D022 TaPt$_{3}$ (114) surface by r²SCAN → surface energy 2.30 J/m²
Rb$_{9}$In$_{4}$As$_{7}$ (space group #2), temperature: 300 by r²SCAN → κ$_{L}$ along c at room temperature (r2SCAN-BTE) 0.35 W m⁻¹ K⁻¹
Cs$_{4}$Fe$_{3}$AuAl$_{3}$H$_{18}$ (110) surface (space group #10), NM calculation by r2SCAN+rVV10 → surface energy 0.25 J/m²
MoO(OH) (space group #11) by r2SCAN+U → B$_{0}$ 104 GPa
Cs2KSb (space group P63/mmc), temperature: 300, bands: hse06, carriers: holes, doping: 19 by r2SCAN's bands fitted to HSE06's (with spin-orbit coupling) → E$_{g}$ of the adopted band structure in HSE06 with spin-orbit interaction 0.87 eV
YCu$_{2}$O$_{4}$ (space group #88) by Meep, on r2SCAN+U with the gap of HSE06 → ER of the wire-grid polarizer (WGP) at 365 nm 11.3 dB, transmittance of the wire-grid polariser at a wavelength of 365 nm 78 %
RaSnF6 (space group R-3, No. 148), temperature: 300 by Boltzmann equation in the hybrid HSE06 → directionally averaged HSE06 κ$_{L}$ at room temperature 1.08 W m⁻¹ K⁻¹, phonon thermal conductivity κ$_{ph}$ in the direction where it is lowest, from the Boltzmann equation with HSE06 at room temperature 1.03 W m⁻¹ K⁻¹, lattice thermal conductivity anisotropy ratio κ$_{max}$/κ$_{min}$ at room temperature (BTE, HSE06) 1.15, average phonon broadening relative to mode frequency at room temperature from the BTE with the HSE06 hybrid functional 6.23 %, HSE06 BTE fraction of phonon thermal conductivity arising from intermode tunneling at room temperature 21.39 %
Sr4PtAs2 (space group I-42d), temperature: 900, bands: hse06, carriers: electrons, doping: 19 by AMSET without the carriers' screening of phonons (r2SCAN's bands fitted to HSE06's, with spin-orbit coupling) → electron mobility at 900 K (AMSET) 4 cm²/Vs, second-best-axis μ$_{n}$ at 900 K computed with AMSET 1 cm²/Vs, relative contribution of polar optical phonons to electron scattering in the pure crystal at 900 K 95 %, inverse electron lifetime due to polar phonons in the impurity-free crystal at 900 K 392.3 per ps, electron mobility at n = 10¹⁹ cm⁻³ and 900 K (AMSET) 4 cm²/Vs, electrical conductivity σ calculated with AMSET for 10¹⁹ cm⁻³ electron doping at 900 K 7 S/cm
Na$_{2}$NiO$_{2}$ (space group #36), temperature: 300 by Boltzmann equation in PET-MAD, on a structure that the potential relaxed and DFT didn't → mean lattice thermal conductivity κ$_{L}$ at room temperature (BTE, machine learning potential) 7.46 W m⁻¹ K⁻¹, highest principal lattice thermal conductivity at room temperature from the Peierls–Boltzmann equation with a machine-learned force field 16.47 W m⁻¹ K⁻¹, lattice thermal conductivity along the least conductive direction at room temperature (BTE, machine-learned potential) 2.73 W m⁻¹ K⁻¹, lattice thermal conductivity anisotropy ratio κ$_{max}$/κ$_{min}$ at room temperature (BTE, machine-learned potential) 6.04, Tr(κ$_{L}$)/3 of the isotope-pure crystal at room temperature from the phonon Boltzmann equation with an ML interatomic potential 7.51 W m⁻¹ K⁻¹, MLIP-predicted mean relative line width of the phonon modes at room temperature from the Peierls-Boltzmann equation 2.36 %
wollastonite-type CaGeO$_{3}$ by r2SCANh → static relative permittivity 7.4 [expt.: CaGeO3 (perovskite, Pnma): static permittivity 25 (approximate, decompressed high-pressure phase, infrared reflectivity)]
CaCo2O4 (space group P-6), no spin by r²SCAN → crystal density 5.62 g/cm³, cohesion energy 5.08 eV per atom
In$_{2}$GeCl$_{6}$ (space group #225) by HSE → theoretical energy band gap 1.77 eV